Simulation summary

compound; case; method; remark; ¹¹⁵In nuclear quadrupole coupling constant (C_Q) [MHz]; electric field gradient asymmetry parameter
amorphous InGaZnO4; "In atom (with a share of the trapped electrons; neighbours O at 2.08, 2.18, 2.21 and 2.27 Å; nearest metal Zn at 3.02 Å; 1.75 Å from the defect) at an O vacancy (charge 0; the missing O was bonded to 3 In; nearest metals In at 1.7 Å, In at 1.8 Å, In at 2.1 Å, Zn at 3.1 Å and In at 3.2 Å)"; r²SCAN; "such values missed their lab check, which had only other elements; a learned potential made the glass"; 348; 0.69